DFT results

r²SCAN gives an O atom (bonded to 3 In; 2.93 Å from the defect) at interstitial H (charge +1; as a hydroxyl; nearest metals In at 2.6 Å, In at 2.6 Å, In at 2.9 Å, In at 3.0 Å and In at 3.2 Å) in In2O3 with an amorphous structure (remark: such values missed their lab check; a learned potential made the glass) a ¹⁷O quadrupolar coupling constant C_Q of 4.90 MHz and a quadrupolar asymmetry of 0.42.